Task: estimate the ωB97M-V//r2SCAN+rVV10 result for the reaction Si(CH3COO)3* + CH3COOH(g) → Si(CH3COO)4* + H* (on O) at a top Si atom (originally bonded to 4 O) on amorphous SiO2 containing 1.4 free OH per nm² (1.45 nm² supercell) (remark: not checked against measurements; a state may be metastable; another Si also takes a fifth neighbour, which the equation doesn't show; one patch of a glass that a learned potential made; the site is in a strained three-membered ring; the surface is metastable, as it has a lower form).
Answer: ΔE of ligand uptake -0.61 eV

Task: estimate the harmonic transition-state theory on optB88-vdW//rev-vdW-DF2 result for the reaction Ru(Me-amd)2(CO)2* → Ru(Me-amd)2(CO)* + CO* on Ru(0001) precovered with 1.9 Me-amd per nm² (1.59 nm² cell, Me-amd: N,N'-dimethylacetamidinate) (remark: the same calculation in rev-vdW-DF2 missed its lab check on clean surfaces' barriers; no saddle, as the path falls straight to the products; may be too fast, as any rise to the separated fragments isn't counted).
Answer: base-10 logarithm of the forward reaction rate constant in s⁻¹ at 200 °C 11.1, base-10 logarithm of the forward reaction rate constant in s⁻¹ at 300 °C 11.4, base-10 logarithm of the forward reaction rate constant in s⁻¹ at 400 °C 11.7 and decadic logarithm of the reactive sticking coefficient at 300 °C in the absence of blocking by the layer 0.0

Task: estimate the r2SCAN-D4//ωB97X-D3(BJ) result for an intermediate of the gas-phase ligand exchange Rh(CH3)F5 + Al(CH3)3 → Rh(CH3)2F4 + Al(CH3)2F (quartet, whose only reacting bonds are the old Al-C and the new Al-F, off the path) (remark: not checked against measurements; a species has a lower, rearranged form; a species is a high-lying quartet, not what would really form).
Answer: relative enthalpy at 298 K (vs. separated reactants) -388.0 kJ mol⁻¹

Q: What does r2SCAN meta-GGA give for an O atom (bonded to 1 In and 2 Ga; 2.87 Å from the defect) at an O vacancy holding one H (charge +1; as H on metal; the missing O was bonded to 1 In, 1 Ga and 1 Zn; nearest metals Ga at 1.9 Å, In at 2.1 Å, Zn at 2.2 Å, Ga at 3.5 Å and Zn at 3.6 Å) in amorphous In-Ga-Zn oxide (In:Ga:Zn = 1:4:1) (remark: such values missed their lab check; a learned potential made the glass)?
A: The ¹⁷O quadrupolar coupling constant C_Q is 6.76 MHz and the asymmetry parameter of the nuclear quadrupole interaction is 0.17.

Task: estimate the DD-PBE0 result for interstitial O in non-crystalline In-Ga oxide of metal ratio In:Ga = 2:1 (at a site where it rests at charge 0 as a peroxide ion, with O bonded to Ga at 2.14 Å, In at 2.24 Å, In at 2.44 Å, and O bonded to Ga at 2.05 Å, In at 2.23 Å, In at 2.40 Å, In at 2.63 Å, Fermi level at the conduction band minimum, against ½O2) (remark: a learned potential made the glass; not checked against measurements, and a related check on crystals missed; a single hole may be bound too weakly; one site in one model; a lower form of another sort isn't counted).
Answer: formation energy in charge state -1 -0.14 eV

Q: What does ωB97X-D3(BJ) give for the gas-phase protolysis Hf(CH3O)3(OH) + H2O → Hf(CH3O)2(OH)2 + CH3OH?
A: The entropy of the singlet transition state relative to the separated reactants at 298 K and 1 bar is -160.0 J/(mol K) and the ΔZPE‡ (singlet, relative to separated reactants) is 2.5 kJ mol⁻¹.

Q: What does rev-vdW-DF2 give for a bilayer of GaSe-type Ga2SSe (S-Ga-Ga-Se from the bottom) on ZrS2 in AbC AccA stacking (registry given bottom first, anions in caps, strained to a shared lattice constant a) (remark: not checked against measurements)?
A: The valence-band maximum (VBM) vs. vacuum above the slab is -5.988 eV and the conduction-band minimum (CBM) measured from the upper-surface vacuum level is -5.195 eV.

Task: estimate the r2SCAN meta-GGA result for a Ga atom (bonded to 5 O; 3.67 Å from the defect) at interstitial H (charge +1; as a hydroxyl; nearest metals Ga at 2.4 Å, Ga at 2.5 Å, Ga at 3.2 Å, Ga at 3.2 Å and In at 3.5 Å) in amorphous In-Ga-Zn oxide (In:Ga:Zn = 2:3:1) (remark: such values missed their lab check; a learned potential made the glass; includes a lasting rearrangement of the glass).
Answer: ⁷¹Ga quadrupolar coupling constant C_Q -36.7 MHz and asymmetry parameter of the nuclear quadrupole interaction 0.44

Q: What does r2SCAN meta-GGA give for a Zn atom (bonded to 4 O at 1.94 to 2.06 Å) in amorphous 1:3:2 indium-gallium-zinc oxide (sample 8, generated by quenching, no defect introduced) (remark: such values missed their lab check; a learned potential made the glass)?
A: The ⁶⁷Zn quadrupolar coupling constant C_Q is -18.5 MHz and the asymmetry parameter of the nuclear quadrupole interaction is 0.83.

Task: estimate the HSE06 hybrid DFT result for substitutional Ti at the W site in a freestanding 2H-WSe2 monolayer under a tensile biaxial strain of 2% (remark: not checked against measurements).
Answer: defect formation energy in the neutral charge state, with chemical potentials set by hcp Ti and bcc W -0.92 eV

Q: What does ωB97M-V//r2SCAN+rVV10 give for the reaction PH3(g) + Cl* → PH2* + HCl(g) (exchange with a surface group; the two bonds swap partners) at a surface Sn atom next to Ge on chlorine-covered germanium (001) 2×1 surface (2.56 nm² supercell) (remark: not checked against measurements)?
A: The barrier height referenced to the adsorbed state is 0.83 eV, the energy of the transition state above the separated reactants is 0.61 eV, the energy barrier of the reverse surface reaction, from adsorbed products is 0.60 eV and the overall kinetic barrier for reaction and desorption (largest cumulative climb between any state and a later one) is 0.83 eV.

Q: What does r2SCAN meta-GGA give for an O atom (bonded to 2 Ga and 1 Zn at 1.83 to 2.02 Å) in gallium zinc oxide (amorphous, 2 Ga per 1 Zn) (sample 7, generated by quenching, no defect introduced) (remark: such values missed their lab check; a learned potential made the glass)?
A: The ¹⁷O quadrupolar coupling constant C_Q is 5.04 MHz and the asymmetry parameter of the nuclear quadrupole interaction is 0.52.

Task: estimate the r2SCAN meta-GGA result for an O atom (bonded to 3 Ga; 3.75 Å from the defect) at an O vacancy with one H 2.0 Å away (charge -1; as H on metal; the missing O was bonded to 3 Ga; the metals nearest to the vacant site are Ga at 1.2 Å, Ga at 1.5 Å, Ga at 2.9 Å, Ga at 3.3 Å and Ga at 3.5 Å) in amorphous Ga-Zn oxide (Ga:Zn = 5:1) (remark: such values missed their lab check; a learned potential made the glass; metals trap two of the electrons; includes a lasting rearrangement of the glass).
Answer: ¹⁷O quadrupolar coupling constant C_Q 4.48 MHz and asymmetry parameter of the nuclear quadrupole interaction 0.71

Task: estimate the PW6B95-D3(BJ)//ωB97X-D3(BJ) result for the gas-phase reaction GeCl4 + (CH3)3CNH2 → GeCl3NHC(CH3)3 + HCl.
Answer: H(products) − H(reactants) at 298 K 30.8 kJ mol⁻¹

Q: What does rev-vdW-DF2 give for the reaction H2* → 2 H* on Al/Ir-terminated IrAl(110) precovered with 4.9 I per nm² (1.02 nm² cell) (remark: this method missed its lab check on clean surfaces' barriers; the clean surface's value is doubtful; it binds differently on the clean surface)?
A: The ΔΔE_TS (covered − clean, each vs. gas phase) is 0.95 eV.

Q: What does ωB97X-D3(BJ) give for the gas-phase reaction SiBr2F2 + HF → SiBrF3 + HBr?
A: The length of the reacting Si–Br bond in the first reactant is 2.17 angstrom, the Si-Br Mayer BO (reacting bond, reactant 1) is 1.27, the net charge on the Si atom in reactant 1 by Hirshfeld partitioning is 0.45 e, the separation between the H and F atoms of the second reactant's reacting bond is 0.93 angstrom and the second-reactant Mayer bond order for the H–F bond that undergoes reaction is 0.97.